Computed values

With vdW-DF-cx, we obtain for SrCuO2 (Cmmm, No. 65) a N(E) within ~0.2 eV of EF of 0.528 states/eV per atom.
With BEEF-vdW, we obtain for Ti3Mo5 (Imm2, No. 44) a N(E) within ~0.2 eV of EF of 1.182 states/eV per atom.
With AM05, we obtain for Pt3Ni3PdSi2 (I-4m2, No. 119) (under 6 GPa pressure) a N(E) within ~0.2 eV of EF of 0.795 states/eV per atom.
Calculations on Pt8Ge (I4/mmm, No. 139) (lattice parameters set to Ru8Ge values) with r²SCAN yield a N(E) within ~0.2 eV of EF of 0.831 states/eV per atom.
Calculations on YLuAu6 (Pmm2) (+1.5% uniaxial strain along [001]) with PBEsol yield a N(E) within ~0.2 eV of EF of 0.326 states/eV per atom, an elastic strain energy of 1.563 meV per atom and an applied uniaxial stress (σ > 0 for tension) of 1.839 GPa.
Calculations on Ti2MoSe2Te4 (P3m1, No. 156) (lattice parameters set to W2MoSe2Te4 values) with r2SCAN+rVV10 yield a N(E) within ~0.2 eV of EF of 0.521 states/eV per atom.
With PBEsol, we obtain for Nb3Co2PtSi3 (P3m1, No. 156) a N(E) within ~0.2 eV of EF of 0.599 states/eV per atom, a spin polarization near the Fermi level of 30.03 % and a largest atomic spin magnetic moment of 0.376 μ_B.
Calculations on KRuBi2O6 (R3, No. 146) with AM05 yield a N(E) within ~0.2 eV of EF of 0.516 states/eV per atom, a spin polarization near the Fermi level of -32.12 % and a largest atomic spin magnetic moment of 0.645 μ_B.
With PBEsol, we obtain for V8CrW (C2/m) a N(E) within ~0.2 eV of EF of 1.358 states/eV per atom, a Hill-averaged shear modulus GH of 52.34 GPa, a Young's modulus E in the Hill approximation of 145.3 GPa, a Poisson's ratio (Voigt–Reuss–Hill average) of 0.388, a longitudinal acoustic velocity (polycrystalline average) of 5.904 km/s and a polycrystalline transverse sound velocity of 2.525 km/s.
With r²SCAN, we obtain for PtCoSn (C2/m, No. 12) (lattice parameters set to PtCoGa values) a N(E) within ~0.2 eV of EF of 0.370 states/eV per atom, a spin polarization near the Fermi level of 16.73 % and a largest atomic spin magnetic moment of 1.464 μ_B.
With EV93, we obtain for FePd4Ni4 (C2/m, No. 12) a N(E) within ~0.2 eV of EF of 1.092 states/eV per atom, a spin polarization near the Fermi level of -75.44 % and a largest atomic spin magnetic moment of 3.155 μ_B.
With PBEsol, we obtain for NbMoCr2N2 (P4mm) (-0.5% biaxial strain in the (001) plane) a N(E) within ~0.2 eV of EF of 0.406 states/eV per atom, an elastic strain energy of 1.446 meV per atom and a ⟨σ∥⟩ (tension positive) of -4.011 GPa.
With r²SCAN, we obtain for SmNiRuGe2 (I-4m2, No. 119) (under 4.5 GPa pressure) (remark: doubtful: the cells may be in different spin or electronic states, so their differences needn't come from the stated change) a N(E) within ~0.2 eV of EF of 1.423 states/eV per atom, a spin polarization near the Fermi level of 72.28 % and a largest atomic spin magnetic moment of 5.554 μ_B.
Calculations on A15 V3Co (ε_biax = +1% in the (110) plane) with PBEsol yield a N(E) within ~0.2 eV of EF of 0.784 states/eV per atom, an elastic strain energy of 3.049 meV per atom and a ⟨σ∥⟩ (tension positive) of 3.951 GPa.
Calculations on Zr2OsSi2 (C2/m) (on the lattice of Zr2FeSi2) with PBEsol yield a N(E) within ~0.2 eV of EF of 0.449 states/eV per atom, a Hill-averaged shear modulus GH of 114.5 GPa, a Young's modulus E in the Hill approximation of 295.4 GPa, a Poisson's ratio (Voigt–Reuss–Hill average) of 0.290, a longitudinal acoustic velocity (polycrystalline average) of 6.529 km/s and a polycrystalline transverse sound velocity of 3.553 km/s.
Calculations on Nb3Si2 (P4/mbm) with PBEsol+SOC yield a N(E) within ~0.2 eV of EF of 0.711 states/eV per atom.